{"compound": "Gd5Lu3O12", "space_group": "#24", "system": "for T = 300 K", "method": "r2SCAN", "heat-carrier mean free path (median) [nm]": 140, "median group speed of heat-conducting phonon modes [km/s]": 2.6, "median τph (heat carriers) [ps]": 45}
{"compound": "PdPtTeO6", "space_group": "#163", "system": "for T = 600 K", "method": "r2SCAN", "heat-carrier mean free path (median) [nm]": 34, "median group speed of heat-conducting phonon modes [km/s]": 2.7, "median τph (heat carriers) [ps]": 12}
{"compound": "Ca2Pd3O8", "space_group": "#12", "system": "for T = 600 K", "method": "r2SCAN", "heat-carrier mean free path (median) [nm]": 30, "median group speed of heat-conducting phonon modes [km/s]": 3.1, "median τph (heat carriers) [ps]": 8.0}
{"compound": "hafnium selenite", "space_group": "#146", "system": "for T = 300 K", "method": "r²SCAN+rVV10", "heat-carrier mean free path (median) [nm]": 16, "median group speed of heat-conducting phonon modes [km/s]": 2.3, "median τph (heat carriers) [ps]": 7.7}
{"compound": "LaGaTe2", "space_group": "P21/m", "system": "at 300 K", "method": "r²SCAN+rVV10", "heat-carrier mean free path (median) [nm]": 33, "median group speed of heat-conducting phonon modes [km/s]": 2.1, "median τph (heat carriers) [ps]": 15}
{"compound": "CaGe(PO4)2", "space_group": "#15", "system": "for T = 300 K", "method": "r2SCAN", "heat-carrier mean free path (median) [nm]": 20, "median group speed of heat-conducting phonon modes [km/s]": 3.6, "median τph (heat carriers) [ps]": 4.4}
{"compound": "Sr5Se4S", "space_group": "#139", "system": "for T = 300 K", "method": "r²SCAN+rVV10", "heat-carrier mean free path (median) [nm]": 37, "median group speed of heat-conducting phonon modes [km/s]": 2.2, "median τph (heat carriers) [ps]": 16}
{"compound": "Sc2TiO5", "space_group": "#36", "system": "for T = 600 K", "method": "r2SCAN", "heat-carrier mean free path (median) [nm]": 21, "median group speed of heat-conducting phonon modes [km/s]": 4.2, "median τph (heat carriers) [ps]": 3.7}
{"compound": "corundum-type indium(III) oxide", "system": "for T = 300 K", "method": "r2SCAN", "heat-carrier mean free path (median) [nm]": 110, "median group speed of heat-conducting phonon modes [km/s]": 3.0, "median τph (heat carriers) [ps]": 31}
{"compound": "Mg2CdZnS4", "space_group": "#121", "system": "for T = 300 K", "method": "r2SCAN", "heat-carrier mean free path (median) [nm]": 140, "median group speed of heat-conducting phonon modes [km/s]": 2.7, "median τph (heat carriers) [ps]": 50}
{"compound": "Ba2CaGa2P4", "space_group": "#12", "system": "for T = 300 K", "method": "r²SCAN+rVV10", "heat-carrier mean free path (median) [nm]": 30, "median group speed of heat-conducting phonon modes [km/s]": 2.3, "median τph (heat carriers) [ps]": 12}
{"compound": "Bi2Mg4O9", "space_group": "#165", "system": "for T = 600 K", "method": "r2SCAN", "heat-carrier mean free path (median) [nm]": 39, "median group speed of heat-conducting phonon modes [km/s]": 3.2, "median τph (heat carriers) [ps]": 8.3}
{"compound": "La2O2S", "space_group": "P63/mmc", "system": "at 600 K", "method": "r2SCAN", "heat-carrier mean free path (median) [nm]": 30, "median group speed of heat-conducting phonon modes [km/s]": 2.7, "median τph (heat carriers) [ps]": 9.9}
{"compound": "SmPS", "space_group": "#62", "system": "for T = 600 K", "method": "r2SCAN", "heat-carrier mean free path (median) [nm]": 17, "median group speed of heat-conducting phonon modes [km/s]": 2.6, "median τph (heat carriers) [ps]": 6.2}
{"compound": "ZnNiAlO4", "space_group": "#15", "system": "for T = 600 K", "method": "r²SCAN+U", "heat-carrier mean free path (median) [nm]": 43, "median group speed of heat-conducting phonon modes [km/s]": 4.1, "median τph (heat carriers) [ps]": 9.1}
{"compound": "NiTa2Te2O10", "space_group": "#2", "system": "for T = 600 K", "method": "r²SCAN+U", "heat-carrier mean free path (median) [nm]": 11, "median group speed of heat-conducting phonon modes [km/s]": 2.6, "median τph (heat carriers) [ps]": 4.4}